Calculated properties

| formula | system | method | remark | reactive adsorption energy from the gas (negative if exothermic) [eV] |
|---|---|---|---|---|
| NF₃ adsorbed on the clean Ni(111) surface | coverage 1.20 per nm², reacted: split into NF (on Ni) and 2 × F (on Ni), 2 F-N bonds opened | vdW-DF2 | the same calculation in r2SCAN+rVV10 missed its lab check; other products may be lower | -5.41 |
| SiH₃(NiPr₂) adsorption on clean P6_3mc ZnO(101̄0) | coverage 0.75 per nm², reacted: split into SiC6H16N (on O and Zn) and H (on Zn), 1 Si-H bond opened | ωB97M-V//r2SCAN+rVV10 | not checked against measurements; other products may be lower | -2.70 |
| N₂O adsorbed on the clean Cu(100) surface | coverage 0.99 per nm², reacted: split into N2 (on Cu) and O (on Cu), 1 N-O bond opened | rev-vdW-DF2 | the same calculation in r2SCAN+rVV10 missed its lab check; other products may be lower | -2.52 |
| InMe3 adsorbed on GaN(10-10), with one F on each top Ga and one H on each top N | coverage 1.01 per nm², reacted: split into InC2H6F (with F from the surface, on F) and CH3 (on Ga), 1 In-C bond opened | ωB97M-V//r2SCAN+rVV10 | not checked against measurements; other products may be lower | -1.95 |